Q: What does PBEsol ΔSCF on r²SCAN+rVV10 geometries give for a surface Hf atom (bonded to 4 O and 3 Cl; 2.1 Å below the surface's top heavy atom; one of 3 alike) of chlorinated monoclinic HfO2(-111), with 2.3 terminal Cl and 6.9 bridging Cl per nm² (remark: its lab check passed, but had no case like this; its calibration, in a metal, may not carry over; less sure for a transition metal in a compound)?
A: The core-level Hf 4f7/2 binding energy (from the vacuum level, calibrated to one measured line) is 22.78 eV.

Task: estimate the HSE06 ΔSCF on r²SCAN+rVV10 geometries result for a Hf atom (bonded to 4 Cl, and to 2 Si of the surface) of intact adsorbed HfCl4 on adsorbate-free Si(100) with buckled Si-Si dimers in a p(2×2) arrangement (surface concentration Γ = 0.85 nm⁻²) (remark: its lab check passed, but had no case like this; its calibration, in a metal, may not carry over; at best metastable, as a reacted form is lower; less sure, as electrons probably drifted into a level that the hole pulls down; less sure for a transition metal in a compound).
Answer: core-level Hf 4f7/2 binding energy (from the vacuum level of the adsorbate-free surface, calibrated to one measured line) 22.24 eV

Task: estimate the HSE06 ΔSCF on r²SCAN+rVV10 geometries result for a Hf atom (in Cl3Hf; bonded to 3 Cl, and to O of the surface) of reacted HfCl4 (split into Cl3Hf (on O) and Cl (on Si)) on amorphous SiO2 bearing 4.1 silicon-bound CH3 groups per square nanometer (surface concentration Γ = 0.69 nm⁻²) (remark: its lab check passed, but had no case like this; one small patch, and a learned potential made the glass; its calibration, in a metal, may not carry over; other products may be lower; less sure for a transition metal in a compound).
Answer: core-level Hf 4f7/2 binding energy (from the vacuum level of the adsorbate-free surface, calibrated to one measured line) 22.77 eV

Task: estimate the r²SCAN ΔSCF on r²SCAN+rVV10 geometries result for a Hf atom (in Cl3Hf; bonded to 3 Cl, and to 2 O of the surface) of the adsorbed product of the step O-H* + HfCl4 → O-HfCl3* + HCl on hydroxylated bixbyite Y2O3(111), with 3.1 bridging OH per nm² (coverage 0.52 per nm²) (remark: its lab check passed, but had no case like this; its calibration, in a metal, may not carry over; the product may have lower forms; less sure for a transition metal in a compound).
Answer: core-level Hf 4f7/2 binding energy (from the vacuum level of the adsorbate-free surface, calibrated to one measured line) 20.35 eV

Task: estimate the PBEsol ΔSCF on r²SCAN+rVV10 geometries result for a Hf atom (bonded to 4 Cl, and to N of the surface) of intact adsorbed HfCl4 on β-Si3N4(0001) with 6.0 NH2 and 6.0 NH per nm² (coverage 0.67 per nm²) (remark: its lab check passed, but had no case like this; its calibration, in a metal, may not carry over; less sure, as electrons probably drifted into a level that the hole pulls down; less sure for a transition metal in a compound).
Answer: core-level Hf 4f7/2 binding energy (from the vacuum level of the adsorbate-free surface, calibrated to one measured line) 21.21 eV